In2GaAlAs4 (Cm), (010) surface, 4.2 Å film by PBE => surface energy per unit area 0.41 J/m2
Pb$_2$SSe (R$\bar{3}$m) by PBE => lattice parameter a 4.319 Å, cell parameter along the c axis 21.16 Å, density 7.654 g/cm3, mean NN distance 3.036 Å, shortest interatomic distance 3.016 Å
InAlN$_2$ (P3m1) by HSE06@PBE => theoretical band-gap energy 2.05 eV; vs measured: Al0.5In0.5N (alloy, wurtzite, P63mc): optical gap 2.56 eV (film, sputtered on sapphire, degenerate n-type 10^20-10^21 cm-3, Burstein-Moss shifted)
HfTiO$_4$(010) surface (P2$_1$/m), 7.3 Å film by PBE => mean NN distance 1.880 Å, geometric slab thickness excluding atomic radii 6.401 Å, shortest interatomic distance 1.794 Å
B3N2As (C2/m), (100) surface, 16.2 Å film by PBE => average DOS within approximately ±0.2 eV of the Fermi level 0.130 states/eV per atom
antifluorite Li2S (Fm-3m), (110) surface, 6.0 Å film by rSCAN => VBM depth below vacuum 5.60 eV
MgAl$_4$ (C2/m) by PET-OMAD-S (machine-learned potential) => bulk modulus B 71 GPa
HfTe3 (P21/m), sheet, 2 layers by PBEsol => work function 4.71 eV
AuCuSnBi (Pmm2), Pb at the Sn position (Pb$_{\mathrm{Sn}}$) (next to 4 Au and 2 Cu), 25% Pb by PBE => average DOS within approximately ±0.4 eV of the Fermi level 0.407 states/eV per atom
Li$_3$NbS$_4$ (P$\bar{4}$3m), Cu at the Li position (Cu$_{\mathrm{Li}}$), 1 in 12 by LDA => substitution energy E$_{sub}$ 1.37 eV
Ag (Fm$\bar{3}$m), Pd on a lattice site (Pd$_{\mathrm{Ag}}$), 12.5% Pd by r2SCAN (remark: doubtful) => average DOS within approximately ±0.4 eV of the Fermi level 0.252 states/eV per atom
normal spinel MgGa$_2$O$_4$, neutral Mg vacancy (V$_{\mathrm{Mg}}$), 28-atom cell, from the pure elements by revPBE (remark: doubtful: it includes the strain energy of another functional's geometry) => E$_f$ 8.40 eV
MoSeTe (P$\bar{3}$m1), atomically thin sheet, 2 layers by PBE+D3(BJ) => cleavage energy E$_{cl}$ 0.65 J/m2
TiMoS$_4$ (P$\bar{6}$m2), Sc at the Ti position (Sc$_{\mathrm{Ti}}$), 1 in 4 by PBE+D3(BJ) => average DOS within approximately ±0.4 eV of the Fermi level 0.171 states/eV per atom
PtPdSe$_2$S$_2$ (Pc), atomically thin sheet, 1 layer by GLLB-SC => CBM effective mass 1.00 m₀
PdNi$_3$Si$_4$ (P2$_1$/m) by PBE => elastic Debye temperature θ$_D$ 482.9 K
WC-type MoN(11$\bar{2}$0) surface (P$\bar{6}$m2), 7.1 Å film by MACE-MPA-0 (machine-learned potential) => surface energy per unit area 2.08 J/m2
TiSSe (P3m1), sheet, 3 layers by LDA (remark: doubtful) => work function 5.65 eV
NiBr$_2$, Te at the Br position (Te$_{\mathrm{Br}}$) in a sheet, 1 in 24 by HSE06 => theoretical largest eigenvalue gap in the neighborhood of the Fermi level 1.396 eV, theoretical electronic gap between occupied and empty levels 0.830 eV, total magnetic moment per cell 23 μ_B, largest local magnetic moment (spin contribution) 1.596 μ_B
sudburyite (PdSb) (P6$_3$/mmc), (10$\bar{1}$0) facet, 3.5 Å film by LDA => average DOS within approximately ±0.2 eV of the Fermi level 0.749 states/eV per atom
TiS$_2$ (P$\bar{3}$m1), atomically thin sheet, 3 layers by optB88-vdW (remark: doubtful) => average DOS within approximately ±0.2 eV of the Fermi level 0.101 states/eV per atom
ScSbSe$_2$Te (R3m), atomically thin sheet, 1 layer by PET-OMAD-S+D3(BJ) (machine-learned potential) => cleavage energy E$_{cl}$ 0.86 J/m2
SeS$_3$ (Im$\bar{3}$m) by r2SCAN+D4 => average DOS within approximately ±0.4 eV of the Fermi level 0.459 states/eV per atom
GaAlP$_2$(11$\bar{2}$0) surface (R3m), 7.7 Å film by RPBE+D3+SOC => VBM depth below vacuum 5.54 eV